## cubic Rh2ZrSc (Fm-3m), (110) slab, thickness t = 9.1 Å
r2SCAN results
surface energy: 1.52 J/m2

## monoclinic Al2CaSiO6 (Cc)
r2SCAN0 results
calculated widest gap near the Fermi level: 7.863 eV
calculated gap between filled and empty levels: 7.863 eV

## orthorhombic ordered In0.5Al0.5P0.25Sb0.75 (Cmm2)
PBEsol results
remark: doubtful: the gap is so narrow that the bands may be inverted
hole mass (harmonic mean over directions): 0.093 m_e

## trigonal Bi2UO6 (P-3m1), (11-20) slab, thickness t = 3.9 Å
r2SCAN results
electron affinity: 4.05 eV